Calculated properties

BeZnSeTe (Ima2, no. 46) | PBEsol | heat of formation: -0.50 eV/atom
MnNb2O6 (P42/mnm) | HSE06 | crystallographic density Dx: 5.305 g/cm³ | mean nearest-neighbour distance: 1.995 angstrom | unit-cell edge length a: 4.769 angstrom | unit cell dimension c: 9.270 angstrom | mean bond length between the Mn site and its 6 nearest neighbours: 2.170 angstrom; vs expt.: MnNb2O6 (manganocolumbite, Pbcn): density = 5.28 g/cm³